Simulation summary

CsKGe2Br6 (Pm), -3% uniaxial strain along [100] by r2SCAN (remark: doubtful) -> directionally averaged hole effective mass (harmonic mean) 1.980 m0
KCr3O8 (C2/m), -2% uniaxial strain along [001] by PBE (remark: doubtful) -> directionally averaged hole effective mass (harmonic mean) 2.434 m0
Mg2Cd2Se3Te (Pmm2) by GLLB-SC -> directionally averaged hole effective mass (harmonic mean) 0.677 m0
barium strontium titanium oxide (Ba2SrTi3O9) (P4/mmm), -1.5% uniaxial strain along [100] by PBEsol (remark: doubtful) -> directionally averaged hole effective mass (harmonic mean) 1.198 m0
pyrite-type tin(IV) oxide (Pa-3), +1% biaxial strain in the (111) plane by PBEsol (remark: doubtful: the gap is so narrow that the bands may be inverted) -> directionally averaged hole effective mass (harmonic mean) 0.283 m0
zirconium(IV) molybdate, two-dimensional crystal, +0.5% biaxial strain in its plane by r2SCAN (remark: doubtful) -> directionally averaged hole effective mass (harmonic mean) 5.814 m0
magnesium cadmium zinc selenide (MgCd2ZnSe4) (I-4), +2.4% biaxial strain in the (001) plane, other dimensions held by PBE -> directionally averaged hole effective mass (harmonic mean) 0.249 m0, energy relative to the unstrained structure 8.714 meV per atom, mean in-plane normal stress in the tension-positive convention 2.201 GPa
yttrium indium gallium oxide (YIn2GaO6) (R3) by vdW-DF-cx (remark: doubtful) -> directionally averaged hole effective mass (harmonic mean) 2.442 m0